{"formula": "Ta2CAs", "sg": "P63/mmc", "xc": "DFT (PBEsol)", "αK_T (PBEsol, 300 K) [MPa/K]": 4.01}
{"formula": "GdScBe2Si2", "sg": "P-6m2, No. 187", "xc": "DFT (PBEsol)", "αK_T (PBEsol, 300 K) [MPa/K]": 2.60}
{"formula": "Y5Pt2In4", "sg": "Pbam, No. 55", "xc": "DFT (PBEsol)", "αK_T (PBEsol, 300 K) [MPa/K]": 2.74}
{"formula": "NbV2", "sg": "Fd-3m, No. 227", "xc": "DFT (PBEsol)", "αK_T (PBEsol, 300 K) [MPa/K]": 3.79}